{"formula": "Zn2Cd5Se3Te4", "sg": "Imm2", "xc": "PET-MAD-S 1.6 (machine-learned potential)", "minimum optical phonon frequency ω_min at the Γ point (imaginary modes negative) [cm-1]": -112.0}
{"formula": "AgCoW2Nb4", "sg": "R-3m", "xc": "GGA-PBEsol", "minimum optical phonon frequency ω_min at the Γ point (imaginary modes negative) [cm-1]": 99.35}
{"formula": "ordered Hg0.5Cd0.5S0.5Te0.5", "sg": "R3m", "case": "-1% biaxial strain in the (0001) plane", "xc": "PET-OMat-S (machine-learned potential)", "minimum optical phonon frequency ω_min at the Γ point (imaginary modes negative) [cm-1]": 15.25}
{"formula": "Fe2Ba2O5", "sg": "P4/mmm", "xc": "PET-OMat-S (machine-learned potential)", "remark": "not the ground state", "minimum optical phonon frequency ω_min at the Γ point (imaginary modes negative) [cm-1]": 89.06}
{"formula": "Al4Ni2WTi", "sg": "Pmm2", "xc": "PET-OMat-S (machine-learned potential)", "minimum optical phonon frequency ω_min at the Γ point (imaginary modes negative) [cm-1]": 40.14}
{"formula": "CFN", "sg": "I4mm", "case": "at 4 GPa", "xc": "r2SCAN+D3(BJ)", "minimum optical phonon frequency ω_min at the Γ point (imaginary modes negative) [cm-1]": 220.6}
{"formula": "MoTi2Si2", "sg": "P4/mbm", "xc": "PET-OMat-S (machine-learned potential)", "minimum optical phonon frequency ω_min at the Γ point (imaginary modes negative) [cm-1]": 131.0}
{"formula": "LiKCsSb", "sg": "P21/m", "xc": "GGA-PBEsol", "minimum optical phonon frequency ω_min at the Γ point (imaginary modes negative) [cm-1]": 40.70}
{"formula": "ordered Nb0.75Ta0.25O2", "sg": "Pmmm", "xc": "MACE-MPA-0 (machine-learned potential)", "minimum optical phonon frequency ω_min at the Γ point (imaginary modes negative) [cm-1]": 51.97}
{"formula": "SnC12Si", "sg": "R3m", "xc": "PET-OMat-S (machine-learned potential)", "minimum optical phonon frequency ω_min at the Γ point (imaginary modes negative) [cm-1]": 27.80}
{"formula": "K2H4SnS2O10", "sg": "P-1", "xc": "MACE-MPA-0 (machine-learned potential)", "minimum optical phonon frequency ω_min at the Γ point (imaginary modes negative) [cm-1]": -39.81}
{"formula": "MgTiZnGa", "sg": "Pmmm", "xc": "PET-OMat-S (machine-learned potential)", "minimum optical phonon frequency ω_min at the Γ point (imaginary modes negative) [cm-1]": 127.7}
{"formula": "YbB12", "sg": "Fm-3m", "xc": "GGA-PBEsol", "minimum optical phonon frequency ω_min at the Γ point (imaginary modes negative) [cm-1]": 65.69}
{"formula": "C4H10Cl2N6O4Zn", "sg": "P21/c", "case": "at 4 GPa", "xc": "GGA-PBEsol", "minimum optical phonon frequency ω_min at the Γ point (imaginary modes negative) [cm-1]": 52.08, "average electronic part of the relative permittivity": 3.148, "mean long-wavelength refractive index": 1.774}
{"formula": "C5H4I2OS2", "sg": "C2/c", "xc": "HSE06+D3(BJ)", "minimum optical phonon frequency ω_min at the Γ point (imaginary modes negative) [cm-1]": 36.78}
{"formula": "TiFe2In", "sg": "P4/mmm", "xc": "SevenNet-0 (machine-learned potential)", "remark": "doubtful: it relaxed to a cell whose proportions differ from the given one's by over 8%", "minimum optical phonon frequency ω_min at the Γ point (imaginary modes negative) [cm-1]": 107.9}
{"formula": "Li2MgSiS2Se2", "sg": "C2", "xc": "PET-MAD-S 1.6 (machine-learned potential)", "minimum optical phonon frequency ω_min at the Γ point (imaginary modes negative) [cm-1]": 90.91}
{"formula": "CaMgAl4", "sg": "F-43m", "xc": "GGA-PBEsol", "minimum optical phonon frequency ω_min at the Γ point (imaginary modes negative) [cm-1]": 154.6}
{"formula": "CdPb2O2I2", "sg": "C2/m", "xc": "vdW-DF-cx", "minimum optical phonon frequency ω_min at the Γ point (imaginary modes negative) [cm-1]": 53.17}
{"formula": "HgNa4P2", "sg": "R-3m", "case": "-0.75% uniaxial strain along [0001]", "xc": "GGA-PBEsol", "minimum optical phonon frequency ω_min at the Γ point (imaginary modes negative) [cm-1]": 40.16}
{"formula": "AuOs2Y3", "sg": "P4/mmm", "xc": "SG4", "minimum optical phonon frequency ω_min at the Γ point (imaginary modes negative) [cm-1]": 62.75}
{"formula": "SrTiH4", "sg": "R-3m", "case": "at 2 GPa", "xc": "HSE06 hybrid DFT", "minimum optical phonon frequency ω_min at the Γ point (imaginary modes negative) [cm-1]": 132.7}
{"formula": "ordered Mg0.375Cd0.25Zn0.375O", "sg": "Cm", "xc": "SevenNet-0 (machine-learned potential)", "minimum optical phonon frequency ω_min at the Γ point (imaginary modes negative) [cm-1]": 50.81}
{"formula": "Co7Fe", "sg": "Fmmm", "xc": "PET-OMat-S (machine-learned potential)", "minimum optical phonon frequency ω_min at the Γ point (imaginary modes negative) [cm-1]": 132.5}